Within r²SCAN ΔSCF on r²SCAN+rVV10 geometries, a surface O atom (bonded to Si, and to Zr of the adsorbate; 0.1 Å above the adsorbate-free surface's top heavy atom) beside reacted ZrCp(NMe2)3 (turned into C11H24N3Zr (with H from the slab, on O)) on α-cristobalite SiO2(101) surface with 4.9 single silanol groups per nm² (surface coverage 0.61 nm⁻²) (remark: its lab check passed, but had no case like this; other products may be lower) is found to have an O 1s BE (vs. E_vac of the adsorbate-free surface, one-point calibration to experiment) of 536.13 eV, an oxygen 1s core-electron binding energy shift (ΔCEBE) from the same level in the substrate of -1.84 eV, an O 1s core-level shift excluding final-state screening, relative to the same line of the substrate of -1.04 eV and a screening component of the substrate-referenced oxygen 1s binding-energy shift of -0.80 eV.